First-principles data

monoclinic B₂F₆Hg in C2/c, #15 by HSE -> calculated smallest valence-to-conduction band separation at the same k-point 3.81 eV, calculated SOC-corrected band gap 3.71 eV, calculated Eg^dir (with SOC) 3.78 eV
monoclinic rubidium lithium tin selenide RbLiSnSe₃ in P2₁/m, #11 by r2SCAN+rVV10 -> E_hull 34 meV/atom, cohesive energy per atom 3.32 eV atom⁻¹, calculated density 4.55 g/cm^3, formation energy per atom including spin-orbit coupling -0.976 eV atom⁻¹
CdIn4As4Se in R3m by r2SCAN+rVV10 -> C11 99.2 GPa, C12 41.2 GPa, C13 35.3 GPa, C33 106 GPa, C44 21.5 GPa, C14 -8.6 GPa
orthorhombic cesium antimonide Cs₂Sb in Pnma, #62 by r2SCAN+rVV10 -> average QTAIM atomic volume of Cs 41.4 Å^3, average QTAIM atomic volume of Sb 58.4 Å^3
orthorhombic intermetallic Ir₂In₂Ga in Immm, #71, 193Ir Mössbauer spectrum by r²SCAN -> isomer shift at Ir nuclei with respect to a metallic Ir absorber -0.19 mm/s
triclinic C₁₂H₁₈O₂ in P1̄, #2 by r2SCAN+rVV10 -> average Bader charge of C 0.17 e, average Bader charge of H 0.02 e, average Bader charge of O -1.21 e
hexagonal intermetallic Zr₂CrAl₃ in P6₃/mmc, #194 by r²SCAN -> Zr 4d orbital occupancy per atom 3.1, barycentre of the filled part of the Zr 4d band referenced to the Fermi energy -1.82 eV, Cr 3d orbital occupancy per atom 5.0, barycentre of the filled part of the Cr 3d band referenced to the Fermi energy -2.26 eV, Al 3p orbital occupancy per atom 2.4, barycentre of the filled part of the Al 3p band referenced to the Fermi energy -3.28 eV
tetragonal scandium rhenium silicide Sc₂ReSi₂ in P4/mbm, #127 by r²SCAN -> average interband contribution to Im(ε) in the 800–2500 nm range 26
BaSr3Cl8 in Pm-3m by r2SCAN+rVV10 -> ΔEf -2.9 eV atom⁻¹
monoclinic rubidium barium rhenium nitride RbBa₂ReN₄ in P2₁, #4 by r²SCAN -> average QTAIM atomic volume of Rb 24.4 Å^3, average QTAIM atomic volume of Ba 26.3 Å^3, average QTAIM atomic volume of Re 13.3 Å^3, average QTAIM atomic volume of N 18.7 Å^3
tetragonal cerium gadolinium arsenide CeGdAs in I4/mmm, #139 by r²SCAN -> average interband contribution to Im(ε) in the 800–2500 nm range 29
tetragonal strontium technetium oxide Sr₄Tc₃O₁₀ in I4/mmm, #139 by r²SCAN -> m* of holes parallel to the (001) plane 1.1 m0
orthorhombic intermetallic MgNb₅Ru₆ in Immm, #71 by r²SCAN -> L* value 81, color coordinate a* 0.00, CIELAB b* 0.00, colour coordinate C* (CIELAB) 1
monoclinic NSSb in P2₁/c, #14 by r2SCAN+rVV10 -> EFG tensor eigenvalue Vzz for Sb -31.1 ×10²¹ V/m², ηQ(Sb) 0.64, size of the Sb NMR quadrupolar coupling CQ 409 MHz, maximum antimony nuclear quadrupole resonance (NQR) frequency 115 MHz, EFG tensor eigenvalue Vzz for N -11.4 ×10²¹ V/m², ηQ(N) 0.02
tetragonal intermetallic Hf₄MoIr₃ in I4/mmm, #139 by r²SCAN -> average QTAIM atomic volume of Hf 12.7 Å^3, average QTAIM atomic volume of Mo 19.3 Å^3, average QTAIM atomic volume of Ir 23.1 Å^3
tetragonal intermetallic Ta₃V₂Ru in P4/mmm, #123 by r²SCAN -> Ta 5d orbital occupancy per atom 4.0, barycentre of the filled part of the Ta 5d band referenced to the Fermi energy -2.23 eV, V 3d orbital occupancy per atom 4.0, barycentre of the filled part of the V 3d band referenced to the Fermi energy -1.32 eV, Ru 4d orbital occupancy per atom 7.3, barycentre of the filled part of the Ru 4d band referenced to the Fermi energy -3.23 eV
Ni2TiSi in P63/mmc by r²SCAN -> resistivity × MFP, worst axis 21.8 ×10⁻¹⁶ Ω m²
monoclinic iron cobalt silicide FeCo₆Si₃ in P2₁/m, #11 by r²SCAN -> magnetization 1.10 T, Fermi-level spin polarization 49 %
triclinic gallium selenide GaSe₂ in P1̄, #2 by r2SCAN+rVV10 -> C24 -0.3 GPa, C25 0.0 GPa, C26 3.6 GPa, C34 -7.2 GPa, C35 8.4 GPa, C36 -3.1 GPa
monoclinic potassium titanium oxide K₂Ti₂O₅ in C2/m, #12 by r²SCAN -> C46 4.7 GPa
tetragonal intermetallic V₄MoSn in P4/mmm, #123 by r²SCAN -> atomic volume 15 Å^3/atom
Y2NiPtSi4 in Amm2 by r²SCAN -> bulk modulus B 133 GPa
cubic intermetallic HfRhCuGa in F4̄3m, #216 by r²SCAN -> Ga 4s orbital occupancy per atom 1.1, barycentre of the filled part of the Ga 4s band referenced to the Fermi energy -7.36 eV, Ga 4p orbital occupancy per atom 2.6, barycentre of the filled part of the Ga 4p band referenced to the Fermi energy -3.43 eV
triclinic BaBiO₆SbSr in P1̄, #2 by r²SCAN -> hydrostatic pressure coefficient of the energy gap 16.6 meV/GPa, calculated band gap volume deformation potential -2.20 eV, bulk modulus (K) 133 GPa
Bi2Cu5B4O14 in P-1 by r²SCAN -> EFG tensor eigenvalue Vzz for Bi -66.8 ×10²¹ V/m², ηQ(Bi) 0.21, size of the Bi NMR quadrupolar coupling CQ 682 MHz, maximum bismuth nuclear quadrupole resonance (NQR) frequency 113 MHz
rhombohedral CuO₂₄P₆V₃ in R3, #146 by r²SCAN -> calculated smallest valence-to-conduction band separation at the same k-point 1.34 eV
orthorhombic scandium bismuth phosphide Sc₄BiP₂ in Cmcm, #63 by r²SCAN -> atomic volume 22 Å^3/atom
cubic nickel gold nitride Ni₃AuN in Pm3̄m, #221 by r²SCAN -> average Bader charge of Ni 0.58 e, average Bader charge of Au -0.52 e, average Bader charge of N -1.21 e
triclinic sodium lithium plutonium chloride NaLi₂PuCl₈ in P1̄, #2 by r2SCAN+U -> ΔEf -1.8 eV atom⁻¹
monoclinic Ce₅FN₄ in C2/m, #12 by r²SCAN -> Ce 5d contribution to N(EF) in states per eV per Ce atom 0.31, Ce 4f contribution to N(EF) in states per eV per Ce atom 0.73, N 2p contribution to N(EF) in states per eV per N atom 0.026, F 2p contribution to N(EF) in states per eV per F atom 0.012
Mg7NiSi4O16 in P-1 by r2SCAN+U -> shear modulus 82.8 GPa, E-modulus 206 GPa, Poisson coefficient 0.24, calculated density 3.44 g/cm^3, bulk modulus (K) 132 GPa, universal anisotropic index 0.20
orthorhombic lanthanum yttrium germanide LaYGe₂ in Amm2, #38 by r²SCAN -> free-carrier plasma energy without interband screening 3.19 eV, unscreened plasma energy (minimum over polarisation directions) 1.86 eV, lowest plasmon frequency 14.01 eV, total solar absorptance of an opaque surface 52 %, T_lum (film thickness 10 nm) 28 %, width of the energy range where the principal components of Re ε differ in sign 0.05 eV